{"compound": "BF3 adsorbed on W(110)", "method": "detailed balance with unit sticking on r²SCAN+rVV10//rev-vdW-DF2", "remark": "the same calculation in rev-vdW-DF2 missed its lab check on binding energies", "log10 of the desorption rate constant in s⁻¹ at 200 °C": 6.7, "log10 of the desorption rate constant in s⁻¹ at 300 °C": 8.3, "log10 of the desorption rate constant in s⁻¹ at 400 °C": 9.4}
{"compound": "non-polar orthorhombic (Pbcn) Hf0.5Zr0.5O2 with Ti on 6.25% of the cation sites", "system": "stress-free, one quasi-random Hf15Zr15Ti2O64 cell", "method": "GGA-PBEsol", "remark": "not checked against measurements", "energy relative to the polar orthorhombic Pca2_1 phase [meV per formula unit]": 64.0}
{"compound": "Co(0001) (clean surface)", "system": "C atom (in CH3Al; bonded to 3 H and Al) of reacted AlMe2Cl (split into CH3Al (on Co), CH3 (on Co) and Cl (on Co)), coverage = 1.19/nm2", "method": "r²SCAN+rVV10", "remark": "other products may be lower", "internuclear distance of the carbon-hydrogen bond [Å]": 1.09, "internuclear distance of the carbon-aluminum bond [Å]": 1.94, "perpendicular height above the outermost heavy atom of the adsorbate-free substrate [Å]": 3.9}
{"compound": "(101)-oriented α-cristobalite SiO2 with 4.9 single surface silanol groups per square nanometer", "system": "etch step (*O)2GeF2 + HCl(g) → (*O)GeClF2 + *OH (HCl breaking the Ge-O back bond; once the site has reacted with 1 HF; Ge in place of the reacting Si atom), simulation box with 1.63 nm² in-plane area", "method": "transition-state theory on HSE06-D3(BJ)//r²SCAN+rVV10 with a ωB97M-V cluster correction", "remark": "r2SCAN+rVV10 missed its lab check on barriers", "log₁₀ of the barrier-crossing rate (s⁻¹ per free site) from the gas phase at 25 °C and 1 Torr": -10.6, "log₁₀ of the barrier-crossing rate (s⁻¹ per free site) from the gas phase at 250 °C and 1 Torr": -5.1, "log₁₀ of the barrier-crossing rate (s⁻¹ per free site) from the gas phase at 600 °C and 1 Torr": -2.0, "log10 of the rate constant in s⁻¹ for reaction from the adsorbed state at 25 °C": -6.4, "log10 of the rate constant in s⁻¹ for reaction from the adsorbed state at 250 °C": 1.5, "log10 of the rate constant in s⁻¹ for reaction from the adsorbed state at 600 °C": 5.8}
{"compound": "hydroxylated monoclinic ZrO2(-111) facet bearing 4.5 bridging OH groups per square nanometer", "system": "reaction MoO2Cl2 → MoO2Cl* + Cl*, 1.33 nm² slab cell, gas phase at 10 Pa", "method": "transition-state theory on rev-vdW-DF2//r²SCAN+rVV10", "remark": "this method missed its lab check on sticking probabilities; includes a rearrangement of the surface; other bonds change too; with estimated vibrations", "log10 of the rate constant from the adsorbed state in s⁻¹ at 250 °C": 7.7}
{"compound": "bare Mo(110)", "system": "O atom (bonded to C, and to 2 Mo of the surface) of intact adsorbed MeCHO, coverage 0.89 per nm²", "method": "RPBE ΔSCF on r²SCAN+rVV10 geometries", "O 1s BE (vs. EF, one-point calibration to experiment) [eV]": 531.25}
{"compound": "amorphous InZnO_x (In/Zn = 2/1)", "system": "Zn atom (bonded to 4 O; 3.62 Å from the defect) at interstitial H (charge +1; as a hydroxyl; nearest metals In at 2.4 Å, In at 2.7 Å, In at 2.8 Å, In at 2.9 Å and In at 3.3 Å)", "method": "r²SCAN", "remark": "such values missed their lab check; a learned potential made the glass", "C_Q (e²qQ/h) of ⁶⁷Zn [MHz]": 20.9, "asymmetry parameter of the nuclear quadrupole interaction": 0.83}
{"compound": "Si(111):H with one H on every atop site", "system": "band of the bend of SiH bonded to three Si (8 modes per cell) at the reacting site after the step Si-H* + Hf(NEtMe)4 → Si-Hf(NEtMe)3* + HNEtMe, computational cell 1.2 nm² in area", "method": "GGA-PBEsol", "remark": "the product may have lower forms", "harmonic freq. (intensity-weighted avg.) [cm⁻¹]": 591}
{"compound": "amorphous Ta2O5 with 4.7 OH per nm²", "system": "reaction [C2H5O]* + Ru(tmm)(CO)3 → [C2H5O]Ru(tmm)(CO)2* + CO (Ru(tmm)(CO)3 = tricarbonyl(trimethylenemethane)ruthenium) at a full inhibitor layer of ethanol (bound by EtOH + OH* → C2H5O* + H2O; 4.7 per nm²), 1.27 nm² cell, gas at 10 Pa", "method": "transition-state theory on ωB97M-V//r²SCAN+rVV10", "remark": "not checked against measurements; from a constrained structure, not a true saddle; one patch of a glass that a learned potential made; the slab has a lower form; the true top may be higher; with estimated vibrations", "activation energy of the reaction from the adsorbed state, from the local Arrhenius slope at 250 °C [eV]": 2.06, "log10 of the rate constant from the adsorbed state in s⁻¹ at 250 °C": -7.1, "lg of the reactive collision probability at the surface at 250 °C": -20.2}
{"compound": "the reaction COH* → CO* + H* on N/Ti-terminated TiN(100)", "method": "harmonic transition-state theory on r²SCAN+rVV10//rev-vdW-DF2", "remark": "the same calculation in rev-vdW-DF2 missed its lab check on barriers", "base-10 logarithm of the forward reaction rate constant in s⁻¹ at 200 °C": 4.4, "base-10 logarithm of the forward reaction rate constant in s⁻¹ at 300 °C": 5.7, "base-10 logarithm of the forward reaction rate constant in s⁻¹ at 400 °C": 6.7, "log10 kb (s⁻¹ per site, unit coverages) at 300 °C": -4.1}
{"compound": "amorphous Al2O3 with 7.2 OH per nm²", "system": "HfCl4 adsorbed on a full inhibitor layer of acetylacetone (enol) (bound by Hacac + OH* → C5H7O2* + H2O; 3.6 per nm²), 1.11 nm² cell, gas at 10 Pa", "method": "transition-state theory on rev-vdW-DF2//r²SCAN+rVV10", "remark": "not checked against measurements; one patch of a glass that a learned potential made; the slab has a lower form; with estimated vibrations", "log10 of the fractional coverage of physisorbed or chemisorbed intact molecules in equilibrium with the gas at 250 °C, not counting reactions": -0.3}
{"compound": "a-SiCN:H (21 at.% H, Si46N32C26H28)", "system": "reaction Si-N + NH3 → Si-NH2 + H-N of one molecule with one Si-N bond, one representative bond, length 1.86 Å, reacting Si center with 2 N and 2 C neighbors, departing N with 3 Si at 117° and 128° relative to the bond", "method": "r²SCAN+rVV10", "remark": "barely checked against measurements; the glass is a bond-switching model; this glass's gap and easiest reactions may be those of defects; probably about 0.2 eV too low, to judge by coupled cluster on molecules; a higher saddle may lie on the way; counted from a lower form of the glass", "barrier height ΔE‡ relative to the infinitely separated molecule and glass [eV]": 2.57}
{"compound": "Ta-doped 2H-MoSe2 (P63/mmc) with 4.17% of Mo sites substituted (6.7×10²⁰ cm⁻³)", "system": "layered bulk, neutral dopants in a periodic supercell, undoped r2SCAN+rVV10 lattice parameters, without SOC", "method": "LAK on r²SCAN+rVV10 geometries", "remark": "the same calculation in HSE06 missed its lab check", "rigid-band optical mass of the undoped host at the same hole density [m_0]": 0.992, "bare plasma frequency ωp of the pristine host under rigid-band p-type doping to the same carrier density [eV]": 0.967}
{"compound": "bare buckled-dimer Ge(100)-p(2×2) vs a-SiO2 (4.1 OH/nm²)", "system": "initial uptake of SiH3Cl with no inhibitor, 10 Pa precursor partial pressure", "method": "transition-state theory on optB88-vdW//r²SCAN+rVV10 (no better than guessing on published processes)", "remark": "r2SCAN+rVV10 missed its lab check on sticking probabilities; first steps on ideal surfaces, not a film's selectivity; one patch of a glass that a learned potential made; the limits are for a further step that takes 1 s or no time; the slab has a lower form; this approach missed its lab check on selectivity", "lower limit of the log10 uptake rate ratio (bare Ge/SiO2) at 400 °C": 1.5, "lower limit of the log10 uptake rate ratio (bare Ge/SiO2) at 500 °C": -0.1, "lower limit of the log10 uptake rate ratio (bare Ge/SiO2) at 600 °C": -1.4, "upper limit on the base-10 logarithm of the ratio of precursor uptake rates on bare germanium versus SiO2 at 400 °C": 4.2, "upper limit on the base-10 logarithm of the ratio of precursor uptake rates on bare germanium versus SiO2 at 500 °C": 3.7, "upper limit on the base-10 logarithm of the ratio of precursor uptake rates on bare germanium versus SiO2 at 600 °C": 3.3}
{"compound": "InGaZnO4 (amorphous, quench rate = 270 K/ps)", "system": "Zn atom (bonded to 4 O at 1.91 to 2.03 Å), defect-free, melt-quenched sample 6", "method": "LAK on r²SCAN geometries", "remark": "such values missed their lab check; a learned potential made the glass", "C_Q (e²qQ/h) of ⁶⁷Zn [MHz]": 13.8}
{"compound": "(011)-twinned MnP-type NiSi with Si replaced by P at the twin boundary", "system": "solute coverage 1.51 atoms/nm²", "method": "r²SCAN", "remark": "not checked against measurements", "E_seg at the most stable site vs. the same site type in bulk NiSi (negative if bound) [eV]": -0.11}